First-principles data

When NbTi₃Si₂Ge₂ in Pmmm, orthorhombic is calculated with LDA, the cell volume per atom is 14.9 Å3/atom. We ran PBEsol on MgZnO2 in P3m1 (-1% biaxial strain in the (0001) plane) and found that its out-of-plane strain ε_⊥ for the (0001) orientation is 1.095 %. When FeSi-type ruthenium monosilicide in P2₁3, cubic is calculated with PET-OMAD-S (machine-learned potential), the aggregate compressional wave velocity V_P is 6.240 km s⁻¹, the polycrystalline shear wave velocity is 3.301 km s⁻¹ and the θ_D from the mean sound velocity is 468.7 K. We ran PBE on SnSi₅ in P3m1, trigonal ((0001) in-plane biaxial strain of -0.5%) and found that its unit-cell edge length a is 3.982 Å, its lattice constant c is 9.868 Å, its theoretical density is 3.175 g cm⁻³, its mean nearest-neighbour (NN) spacing is 2.398 Å, its shortest Sn nearest-neighbour distance is 2.521 Å and its distance from Sn to its farthest first-shell neighbor is 2.617 Å. We ran PBEsol on corundum-type Mg₄Ta₂O₉ in P3̄c1, trigonal ((112̄0) in-plane biaxial strain of +2.4%) and found that its electron band mass is 1.31 m_e. When Zr₄Mo₅Fe₃ in C2/m, monoclinic is calculated with PBE, the theoretical electronic band gap is 0.00 eV. When W₂Mo in P3̄m1, trigonal ((0001) in-plane biaxial strain of -1.5%) is calculated with PBEsol (remark: without LO-TO splitting), the highest Γ-point phonon frequency is 243 cm^-1. We ran WC on ordered Sn₀.₅Si₂.₅N₄ in R3̄m, rhombohedral and found that its theoretical electronic band gap is 2.46 eV.